Computed values

When an Irᵢ center in baddeleyite-type hafnium dioxide (overall spin moment 1 μB when the defect charge is +4, 0 μB when it is +3) is calculated with hybrid DFT (HSE06) (remark: an unsure charge correction; such values missed their lab check), the reorganization energy in charge state +4, from the optimized geometry of charge state +3 is 0.84 eV, the Huang–Rhys factor in charge state +4, starting from the geometry of charge state +3 is 18, the effective vibrational energy ħΩ of the charge +4 state along the +4/+3 configuration coordinate is 38 meV, the reorganization energy in charge state +3, from the optimized geometry of charge state +4 is 0.87 eV, the Huang–Rhys factor in charge state +3, starting from the geometry of charge state +4 is 19 and the effective vibrational energy ħΩ of the charge +3 state along the +4/+3 configuration coordinate is 37 meV.